{"formula": "stack of two TaTe4Cl monolayers", "xc": "r2SCAN+rVV10", "normal stiffness [GPa/nm]": 48.7, "shear stiffness [GPa/nm]": 15.5, "gap between the layers' outermost nuclei [Å]": 2.047}
{"formula": "stack of two La2PBr2 monolayers", "xc": "r2SCAN+rVV10", "remark": "this method failed a lab check: normal stiffness", "normal stiffness [GPa/nm]": 33.4}
{"formula": "bilayer Bi2Te3", "xc": "r2SCAN+rVV10", "normal stiffness [GPa/nm]": 33.1, "shear stiffness [GPa/nm]": 17.2, "gap between the layers' outermost nuclei [Å]": 2.989}
{"formula": "stack of two ThSe3 monolayers", "xc": "r2SCAN+rVV10", "normal stiffness [GPa/nm]": 41.9, "shear stiffness [GPa/nm]": 15.2, "gap between the layers' outermost nuclei [Å]": 3.000}
{"formula": "bilayer MgPTe3", "xc": "r2SCAN+rVV10", "normal stiffness [GPa/nm]": 36.4, "shear stiffness [GPa/nm]": 16.6, "gap between the layers' outermost nuclei [Å]": 3.464}
{"formula": "stack of two BiSbTe3 monolayers", "xc": "r2SCAN+rVV10", "normal stiffness [GPa/nm]": 34.0, "shear stiffness [GPa/nm]": 17.2, "gap between the layers' outermost nuclei [Å]": 2.991}
{"formula": "stack of two TaRuTe4 monolayers", "xc": "r2SCAN+rVV10", "normal stiffness [GPa/nm]": 43.7, "shear stiffness [GPa/nm]": 19.4, "gap between the layers' outermost nuclei [Å]": 2.779}
{"formula": "stack of two LiAuI4 monolayers", "xc": "r2SCAN+rVV10", "remark": "this method failed a lab check: normal stiffness", "normal stiffness [GPa/nm]": 43.5}